First-principles data

## chalcopyrite AlAgSe2 (space group #122), Ti at the Al position, sublattice concentration 1/10
PBEsol+SOC results
total spin magnetic moment of the cell: 0.984 μB
maximum site-projected spin moment: 0.808 μB
largest orbital moment magnitude on any atom: 0.028 μB

## kesterite ZnCu2GeS4 (space group #82), Ru at the Zn position, sublattice concentration 1/4
HISS results
total spin magnetic moment of the cell: 2 μB
maximum site-projected spin moment: 1.512 μB

## In2Si2O7 (space group C2/m), W substituting for In, 1 in 6
PBEsol results
total spin magnetic moment of the cell: 2.926 μB

## IrCs2OCl5 (space group #63), neutral Ir vacancy, supercell of 36 atoms
r2SCAN results
total spin magnetic moment of the cell: 5 μB
maximum site-projected spin moment: 0.886 μB

## GaInSe2 (space group #25), Pb at the Ga position (site 2 of 2), sublattice concentration 1/8
LDA results
remark: doubtful
total spin magnetic moment of the cell: 0.218 μB
maximum site-projected spin moment: 0.066 μB

## InCs2Cl5 (space group #107), neutral Cl vacancy (5-fold site), supercell of 32 atoms
WC results
total spin magnetic moment of the cell: 1 μB
maximum site-projected spin moment: 0.542 μB

## AgCrTiS4 (space group I212121), Bi substituting for Ti, 1 in 4
mBEEF results
remark: doubtful: the moment doesn't fit the electron count, so bands are partly filled on this k-mesh
total spin magnetic moment of the cell: 11.11 μB
maximum site-projected spin moment: 3.009 μB

## MoTiSTe3 (space group #156), Ta at the Ti position, sublattice concentration 1/4
r2SCAN results
total spin magnetic moment of the cell: 1.043 μB
maximum site-projected spin moment: 0.208 μB

## Ca4IrO6 (space group R-3c), La substituting for Ca (8-fold site), 1 in 16
PBEsol results
total spin magnetic moment of the cell: 3 μB
maximum site-projected spin moment: 0.400 μB

## CaGe2O5 (space group P-1), B substituting for Ge (site 1 of 3), 1 in 8
PBEsol results
total spin magnetic moment of the cell: 1 μB
maximum site-projected spin moment: 0.410 μB

## cubic TiRb2F6, O at the F position, sublattice concentration 1/24
LDA results
total spin magnetic moment of the cell: 1 μB
maximum site-projected spin moment: 0.939 μB

## orthorhombic CoLa2O4 (space group #64), S at the O position (6-fold site), sublattice concentration 1/16
HSE06 results
remark: doubtful: the cell isn't fully relaxed
total spin magnetic moment of the cell: 10 μB
maximum site-projected spin moment: 2.652 μB

## AlSc4Y2N7 (space group #166), neutral Y vacancy, supercell of 42 atoms
EV93 results
remark: doubtful
total spin magnetic moment of the cell: 0.038 μB
maximum site-projected spin moment: 0.008 μB

## MoCaSiO5 (space group #15), neutral O vacancy (site 2 of 3), supercell of 32 atoms
r2SCAN results
total spin magnetic moment of the cell: 8 μB
maximum site-projected spin moment: 1.001 μB

## UBaSi2O8 (space group #63), Ga at the Si position, sublattice concentration 1/4
TM results
total spin magnetic moment of the cell: 1.001 μB
maximum site-projected spin moment: 0.269 μB

## Ta3NbO10 (space group P1), neutral Ta vacancy (site 1 of 3), 28-atom cell
PBEsol results
total spin magnetic moment of the cell: 1 μB
maximum site-projected spin moment: 0.286 μB

## Al5In3PAs7 (space group #6), neutral In vacancy (site 2 of 3), supercell of 32 atoms
LDA results
remark: doubtful: the moment doesn't fit the electron count, so bands are partly filled on this k-mesh
total spin magnetic moment of the cell: 0.694 μB
maximum site-projected spin moment: 0.120 μB

## 4H-Ge, substitutional Mo atom (site 2 of 2), sublattice concentration 1/32
LDA results
remark: doubtful: the moment doesn't fit the electron count, so bands are partly filled on this k-mesh
total spin magnetic moment of the cell: 0.761 μB
maximum site-projected spin moment: 0.613 μB

## Zn4Cd4S5Te3 (space group #156), neutral Te vacancy (next to 4 Zn), supercell of 48 atoms
WC results
total spin magnetic moment of the cell: 0.000 μB
maximum site-projected spin moment: 0.000 μB

## gamma-TeO2, P at the O position (next to 1 Te), dopant: P, 6.25%
MS0 results
total spin magnetic moment of the cell: 0.999 μB
maximum site-projected spin moment: 0.361 μB

## PbFrF3 (space group #161), neutral Fr vacancy, supercell of 30 atoms
LAK results
remark: doubtful: the moment doesn't fit the electron count, so bands are partly filled on this k-mesh
total spin magnetic moment of the cell: 0.556 μB
maximum site-projected spin moment: 0.088 μB

## V2Ni2SrO8 (space group #148), neutral vanadium vacancy, supercell of 52 atoms
r2SCAN results
total spin magnetic moment of the cell: 3 μB
maximum site-projected spin moment: 1.674 μB

## V2MnBaK2O8 (space group #164), neutral O vacancy (2-fold site), supercell of 28 atoms
r2SCAN results
total spin magnetic moment of the cell: 10 μB
maximum site-projected spin moment: 4.304 μB

## Al3GaIn2Sb6 (space group #25), neutral In vacancy, supercell of 48 atoms
WC results
remark: doubtful
total spin magnetic moment of the cell: 0.001 μB
maximum site-projected spin moment: 0.000 μB